Computed values

| compound | symmetry | case | functional | result | measured |
|---|---|---|---|---|---|
| SiC | P3m1 | +2.25% shear strain between [11-20] and [0001] | HSE06+BSE | reflectance at 589 nm 21.63 %; refractive index at 589 nm 2.739 | unstrained SiC (6H, P63mc): refractive index 2.8 (at 400 nm) |
| La4NiPt3Sn2 | Cm | +2% biaxial strain in the (010) plane, other dimensions held | r2SCAN | reflectance at 589 nm 50.16 %; refractive index at 589 nm 2.971; extinction coefficient at 589 nm 2.841; refractive index at 193 nm 1.146; extinction coefficient at 193 nm 2.059 | - |